Simulation summary

diffusion of the pair of substitutional P and a vacancy on Al sites along the Σ3 (112)[1-10] symmetric tilt grain boundary in CsCl-type IrAl by RPBE (remark: not checked against measurements) → segregation energy from the same defect in bulk IrAl (negative if bound) -0.78 eV
β-Si$_3$N$_4$, complex of Si-site B and Si-site Al, charge -1, spin 1/2, about Cs symmetry, nucleus: N with 1 B at 1.63 Å, 1 Si at 1.78 Å and 1 Al at 1.90 Å, with the most spin by HSE → net p spin on the atom (in its PAW sphere) 0.514 electrons
an O vacancy with added 2 H near the interface of amorphous SiO2 on amorphous InGaZnO4 (model 2), 1.2 Å into the amorphous InGaZnO4 from interface 1 by TASK (remark: one site in one model; one charge is only metastable; the passivant doesn't stay bonded at the defect; the defect moves or rebonds away from this site; includes a wider rearrangement of the stack; an unsure charge correction; the same calculation in HSE06 missed its lab check) → transition level above valence band of amorphous InGaZnO4 (+4/+3) 5.88 eV, transition level above valence band of amorphous InGaZnO4 (+4/+2) 3.16 eV
In$_2$O$_3$(111) (bixbyite, clean surface), surface In atom (bonded to 5 O, and to I of the adsorbate; 1.0 Å below the adsorbate-free surface's top heavy atom) beside reacted SiH2I2 (split into H2ISi (on O) and I (on In)), adsorbed at an areal density of 0.56/nm² by r²SCAN ΔSCF on r²SCAN+rVV10 geometries (remark: its lab check passed, but had no case like this; other products may be lower) → core-level In 3d5/2 binding-energy shift (relative to the substrate's own line) 0.18 eV, initial-state part of the In 3d5/2 shift (relative to the substrate's own line) 0.20 eV, final-state (screening) part of the In 3d5/2 shift (relative to the substrate's own line) -0.02 eV
amorphous mixed oxide of indium, gallium and zinc in the atomic proportions 3:1:1, In atom (bonded to 6 O at 2.12 to 2.31 Å), defect-free, melt-quenched sample 5 by HSE06 on r²SCAN geometries (remark: such values missed their lab check, which had only other elements; a learned potential made the glass) → quadrupole coupling C_Q of ¹¹⁵In 181 MHz
amorphous gallium-zinc oxide (1:2 Ga:Zn), Zn atom (neighbours O at 1.90, 2.00, 2.05 and 2.16 Å; nearest metal Zn at 2.78 Å; 5.09 Å from the defect) at an O vacancy holding one H (charge 0; as H on metal; the missing O was bonded to 1 Ga and 3 Zn; nearest metals Ga at 2.0 Å, Zn at 2.0 Å, Zn at 2.3 Å, Zn at 2.4 Å and Ga at 3.6 Å) by r²SCAN (remark: not checked against measurements; a learned potential made the glass; the isotropic part lacks core polarization; this form is never the stable one in HSE06) → isotropic ⁶⁷Zn hyperfine coupling 9.0 MHz, principal ⁶⁷Zn hyperfine value (smallest in size) 8.7 MHz, principal ⁶⁷Zn hyperfine value (middle in size) 8.9 MHz, principal ⁶⁷Zn hyperfine value (largest in size) 9.5 MHz
the reaction 2 MoCp2Cl2(g) + 10 N2H4(g) → Mo(s) + MoCl4(g) + 20 HCN(g) + 20 H2(g) by ωB97M-V with measured sublimation enthalpies (remark: this method missed its lab check) → reaction enthalpy at 298 K 16.19 eV
HfSiO$_4$ (space group I4$_1$/amd), complex of O-site N and Si-site Al, charge +1, spin 1/2, about C1 symmetry, nucleus: O with 1 N at 1.43 Å, 1 Si at 1.75 Å and 2 Hf at 2.42 to 2.43 Å, 1.43 Å from the atom with the most spin by HSE (remark: this charge is never the stable one) → isotropic ¹⁷O hyperfine coupling a -11.3 MHz, axial ¹⁷O hyperfine coupling b (A∥ = a + 2b) -11.5 MHz, quadrupole coupling eQVzz/h of ¹⁷O -12.2 MHz, field-gradient asymmetry η 0.60, net spin on the atom (in its Voronoi cell) 0.051 electrons, net s spin on the atom (in its PAW sphere) 0.001 electrons
gaseous TaF2Cl2, name: dichlorodifluorotantalum by G0W0@ωB97X-D3(BJ)//ωB97X-D3(BJ) (remark: not checked against measurements) → binding energy of occupied level 1 (counted from the highest, with levels of like energy grouped) 8.2 eV, binding energy of occupied level 2 (counted from the highest, with levels of like energy grouped) 12.6 eV, binding energy of occupied level 3 (counted from the highest, with levels of like energy grouped) 12.7 eV, binding energy of occupied level 4 (counted from the highest, with levels of like energy grouped) 12.8 eV, binding energy of occupied level 5 (counted from the highest, with levels of like energy grouped) 13.2 eV, binding energy of occupied level 6 (counted from the highest, with levels of like energy grouped) 13.7 eV
Mg_Ga at the 180° (11-20) domain wall in wurtzite GaN, armchair IDB, q = -1, 114 Å² of boundary per defect by r²SCAN on r²SCAN+rVV10 geometries (remark: not checked against measurements; uncorrected for its images' field, which can attract the wall) → binding energy to the wall (positive if they attract) 0.030 eV, size of its energy difference between the two domains 0.000 eV
gaseous NMe2, name: dimethylaminyl radical by binary-encounter-Bethe (BEB) theory on G0W0 levels//ωB97X-D3(BJ) (remark: not checked against measurements) → total electron-impact ionization cross section at 10 eV 0.00887 Å², total electron-impact ionization cross section at 12 eV 0.291 Å², total electron-impact ionization cross section at 15 eV 0.883 Å², total electron-impact ionization cross section at 20 eV 2.62 Å², total electron-impact ionization cross section at 30 eV 5.35 Å², total electron-impact ionization cross section at 50 eV 7.68 Å²
O vacancy near the interface of SiO$_2$-on-Si(001) (structure model 3), 0.9 Å into the Si from interface 1, total charge 0, reaction: Si-Si + H2 → Si-H + H-Si by RPBE (remark: one path at one site in one model; not checked against measurements) → energy of the initial state relative to the neutral site alone and H2 in the gas 0.42 eV, energy of the transition state relative to the neutral site alone and H2 in the gas 1.96 eV, energy of the final state relative to the neutral site alone and H2 in the gas 0.19 eV
2H-MoSe2 (space group P63/mmc), Ba on Mo's site, with the pure elements as reservoirs by HSE (remark: not converged with the cell's size; a hybrid suits this metal reservoir poorly; not checked against measurements) → formation energy with Fermi level at valence band top (charge 0) 5.50 eV
reaction Rh(acac)(cod)* → Rh(cyclo[CCH2CH2CHCHCH2CH2CH])(acac)* + H* on Rh(211) precovered with 4.5 Si per nm², 1.78 nm² cell, acac: acetylacetonate, cod: 1,5-cyclooctadiene by r²SCAN+rVV10//rev-vdW-DF2 (remark: the same calculation in rev-vdW-DF2 missed its lab check on clean surfaces' barriers; the clean surface was searched harder than the layer; the slab's lower magnetic state isn't used; it binds differently on the clean surface) → energy of the transition state less that on the clean surface, both relative to the gas 0.58 eV
Al$_2$Cu (space group I4/mcm), randomly distributed F interstitials, 11.9 defects per 100 lattice sites by LDA on PBEsol geometries (remark: a cell changed shape, which a film might not allow) → density of states at the Fermi level 0.26 states/(eV atom)
the aqueous oxidation of the Si-H bond of SiH(NH2)2-H (a cluster model of hydrogen-rich nitride or polysilazane) by peracetic acid, 3 further explicit waters, etchant at 1 mol/L, multistep oxidation by ωB97M-V/SMD//B3LYP-D4 (remark: this method missed its lab check; no saddle was found, so a constrained structure stands in for it) → electronic energy of the first transition state relative to the separated reactants (Si-O forms) -28.7 kJ/mol
GaN in the flat-layer P6_3/mmc-type hexagonal structure (planarity imposed), with Be on 25% and Hf on 25% of cation sites, fully relaxed Ga$_{24}$Be$_{12}$Hf$_{12}$N$_{48}$ supercell, one special quasi-random structure by HSE06 on r²SCAN+rVV10 geometries (remark: not checked against measurements) → energy relative to the wurtzite phase 219.7 meV per formula unit
baddeleyite (ZrO$_2$), O-site Se, O site in a shell of 4 Zr, mean radius 2.21 Å, charge states +5 and +4 with net moments of 1 μB and 0 μB respectively by HSE (remark: it has rearranged away from the named sites; one charge is never the lowest (negative U); an unsure charge correction; such energies were too low in their lab check) → vertical emission energy if radiative (electron capture at charge +5) 4.07 eV
Ni$_2$Si (space group Pnma), vacancy-assisted vanadium migration, replacing nickel, paired with a nickel vacancy, b the shortest and c the longest axis by r²SCAN (remark: this method missed its lab check) → activation energy of diffusion at a fixed vacancy concentration 1.59 eV
gas-phase abstraction Si(CH3)3(N(CH3)2) + O → Si(CH3)3(N(CH2)(CH3)) + OH by CCSD(T)//ωB97X-D3(BJ) → reaction enthalpy at 298 K -45.1 kJ/mol
gas-phase dissociative electron attachment e⁻ + CuCl(C2Me2) → CuCl⁻ + MeC≡CMe, C2Me2: 2-butyne by CCSD(T)//ωB97X-D3(BJ) (remark: not checked against measurements) → thermochemical threshold energy at 0 K 0.62 eV
Si–Si bond oxidation by H$_2$O$_2$ in water (Si(OH)$_3$-Si(SiH$_3$)$_2$GeH$_3$ cluster model of SiGe), stepwise oxidation mechanism, 3 additional explicit waters, etchant concentration 1 mol/L by r²SCAN-D4/SMD//B3LYP-D4 (remark: this method missed its lab check; in ωB97M-V/SMD it lies below a neighboring minimum, so is no barrier from that side) → Gibbs energy of the first transition state relative to the separated reactants (Si-O forms and H transfer, 25 °C) 55.6 kJ/mol
HfSe$_2$ under SnSSe (Se-Sn-S from the bottom), AbC CaB-stacked bilayer, stacking sequence read from the bottom up, capital letters denote anions, lattice-matched by strain by optB86b-vdW (remark: not checked against measurements) → electrostatic potential step (vacuum above minus below) -248.8 mV
Co (space group P6$_3$/mmc), Zr at an Co lattice site, (0001)⟨11-20⟩ edge dislocation,, Burgers vector b = 1/3⟨11-20⟩, dislocation line ∥ ⟨1-100⟩, glide plane (0001), defect spacing along the line 8.7 Å by RPBE → distance from Zr to its nearest atom (at the core) 2.58 Å, Löwdin charge of Zr (at the core) -0.21 e, Hirshfeld moment of Zr (at the core) 0.45 μB, distance of its best site from the core's centre 2.2 Å, excess Voronoi volume of its best site in the clean core 5.4 %
V_O near the a-SiO$_2$/1L-MoS$_2$ interface, 3.2 Å into the amorphous SiO2 from interface 1, total charge +1, reaction: Si-H-Si → Si-Si + H on a nearby anion by r²SCAN+rVV10 (remark: one path at one site in one model; the products have a lower arrangement; only H's modes are counted; not checked against measurements) → zero-point correction to the forward barrier (with hydrogen) -0.058 eV, zero-point correction to the forward barrier (with deuterium) -0.041 eV, zero-point correction to the reverse barrier (with hydrogen) -0.154 eV, zero-point correction to the reverse barrier (with deuterium) -0.109 eV, zero-point correction to the reaction energy (with hydrogen) 0.095 eV, zero-point correction to the reaction energy (with deuterium) 0.067 eV
monoclinic HfO2 (space group P21/c), Mg on Hf's site next to interstitial Li, charge 0, spin 1/2, about C1 symmetry, nucleus: Li with 5 O at 1.85 to 2.18 Å, 1 Mg at 2.35 Å and 2 Hf at 2.74 to 2.78 Å, part of the defect, 2.18 Å from the atom with the most spin by HSE (remark: this charge is never the stable one) → principal ⁷Li hyperfine value (smallest in size) 1.81 MHz, principal ⁷Li hyperfine value (middle in size) -5.56 MHz, principal ⁷Li hyperfine value (largest in size) -6.35 MHz
amorphous SiO$_2$ slab bearing 4.1 OH per square nanometer of surface, band of the twist of CH2 bonded to two C (mixed with the rock of CH3 bonded to C; bend of CH bonded to two C and Ru; one mode per cell) at the reacting site before the step O-H* + O-Ru(EtCp)* → (O)2Ru* + EtCpH (earlier: Ru(EtCp)(dmpd) binds at O-H and loses dmpd as Hdmpd; dmpd = 2,4-dimethylpentadienyl), in-plane cell area of 1.5 nm² by GGA-PBEsol (remark: not checked against measurements; one small patch, and a learned potential made the glass) → infrared intensity (per cell, field normal to the surface) 0.2 km/mol
layered hexagonal (held flat) GaN with Sr on 16.7% of the cation sites and Sn on 16.7% of the cation sites, stress-free, one quasi-random Ga32Sr8Sn8N48 cell by r²SCAN+rVV10 → volume per cation site 26.18 Å³, c/a ratio 1.400
the gas-phase ligand exchange HfF4 + SiCl4 → HfClF3 + SiCl3F by transition-state theory with Eckart tunneling on ωB97M-V//ωB97X-D3(BJ) (remark: not checked against measurements; part of the path wasn't followed, so the barrier may be higher) → log10 of the rate constant in cm³ molecule⁻¹ s⁻¹ (100 °C, high-pressure limit) -20.6, log10 of the rate constant in cm³ molecule⁻¹ s⁻¹ (200 °C, high-pressure limit) -19.3, log10 of the rate constant in cm³ molecule⁻¹ s⁻¹ (300 °C, high-pressure limit) -18.5, log10 of the rate constant in cm³ molecule⁻¹ s⁻¹ (400 °C, high-pressure limit) -17.8
W replacing Ni at the coincidence-site interface joining the (110) face of NiAl to a graphene bilayer, one solute per 1.04 nm² of interface, 9:20 surface-cell match, rotation angle 30°, graphene under 0.8% and -1.2% in-plane strain by r²SCAN+rVV10 (remark: the same calculation in r2SCAN missed its lab check; an idealized interface, with no sites tried inside the graphene) → Rice-Wang change in the work of separation per solute atom (negative if embrittling) (solute on the NiAl fracture surface) 0.06 eV, change in the work of separation per area (solute on the NiAl fracture surface) 0.01 J/m²
amorphous mixed oxide of indium, gallium and zinc in the atomic proportions 1:1:4, Zn atom (bonded to 4 O; 3.05 Å from the defect) at an O vacancy with one H 3.8 Å away (charge -1; as H on metal; the missing O was bonded to 1 In, 1 Ga and 2 Zn; the metals nearest to the vacant site are Zn at 1.6 Å, In at 1.6 Å, Zn at 2.1 Å, Zn at 2.4 Å and Ga at 2.9 Å) by LAK on r²SCAN geometries (remark: such values missed their lab check; a learned potential made the glass; it may ionize in a larger cell; metals trap two of the electrons, and in HSE06 such forms are almost never as stable as charge +1) → quadrupole coupling C_Q of ⁶⁷Zn 14.5 MHz
the aqueous cleavage of the Si-N bond of Si(OH)3-NHSiH3 (a cluster model of silicon nitride) by OH⁻, 1 further explicit water, etchant at 1 mol/L, associative path by ωB97M-V/SMD//B3LYP-D4 (remark: this method missed its lab check; with so few waters the separated reactants lie too high, so the etchant seems too reactive) → Gibbs energy of the reactant complex relative to the separated reactants (25 °C) -24.7 kJ/mol, Gibbs energy of the first transition state relative to the separated reactants (Si-O forms and H transfer, 25 °C) 25.6 kJ/mol, Gibbs energy of the first intermediate relative to the separated reactants (adduct, 25 °C) -14.5 kJ/mol, Gibbs energy of the second transition state relative to the separated reactants (H transfer, 25 °C) 26.8 kJ/mol, Gibbs energy of the second intermediate relative to the separated reactants (adduct, 25 °C) 22.5 kJ/mol, Gibbs energy of the product complex relative to the separated reactants (25 °C) -50.4 kJ/mol